compound, space group, system, method, remark, result
TiCoNiAl, F-43m, -, HSE06, -, DOS within ~0.2 eV of E_F 0.140 states/eV per atom; spin polarization ratio near the Fermi energy 100 %; max. atomic spin moment m_s 1.625 μB
Al3P2Sb, I-4m2, (001) in-plane biaxial strain of -1%, PBEsol on HSE06 bands with spin–orbit coupling, -, direction-averaged μ_e at 300 K 465.9 cm²/(V s); average in-plane electron mobility at 300 K (strain plane) 416.2 cm²/(V s); electron mobility perpendicular to the strained plane at 300 K 565.1 cm²/(V s); isotropically averaged hole mobility (T = 300 K) 419.8 cm²/(V s); average hole drift mobility in the plane of strain at 300 K 526.3 cm²/(V s); hole mobility μ_⊥ at 300 K (perpendicular to the strain plane) 206.8 cm²/(V s)
La4TeSe3Cl4, Fmm2, -, SevenNet-0+D3(BJ) (machine-learned potential), -, cell volume per atom 30.9 Å^3/atom
Zn2Ag4Si2Se3S5, P1, -, HSE06, -, theoretical bandgap 2.18 eV
HgCdSTe, Pmm2, -, PBEsol+D3(BJ), doubtful: it includes the strain energy of another functional's geometry, formation energy per atom -0.31 eV per atom
LiSbAs2, I-42d, -, HSE06, -, formation energy per atom -0.16 eV per atom
BiPS2I2, Pm, -, rVV10, -, average electron effective mass 0.27 m0
rocksalt NaBr, -, uniaxial strain ε = +1% along [110], r2SCAN, -, average electron effective mass 0.33 m0